Simulation summary

When HgPbS₂ (Pmn2₁) (pressure: 1 GPa) is calculated with GGA-PBEsol, the calculated band gap is 0.00 eV.

We ran HISS+SOC on CdKSbCl₆ (P312) ((0001) plane strained biaxially by -1%) and found that its calculated band gap is 4.39 eV.